Simulation summary

formula; symmetry; theory; estimated Stokes shift of Eu²⁺ [eV]; estimated width of Eu²⁺'s emission band at 300 K [meV]
Rb₆Ba₃P₄S₁₆; #120; an estimate of Eu²⁺'s light (r2SCAN+U ΔSCF and a learned potential's force constants); 0.32; 224
KCa(N₃)₃; #166; an estimate of Eu²⁺'s light (r2SCAN+U ΔSCF and a learned potential's force constants); 0.61; 323
CaSiN₂; #19; an estimate of Eu²⁺'s light (r2SCAN+U ΔSCF and a learned potential's force constants); 0.19; 182
KBr; #221; an estimate of Eu²⁺'s light (r2SCAN+U ΔSCF and a learned potential's force constants); 0.15; 150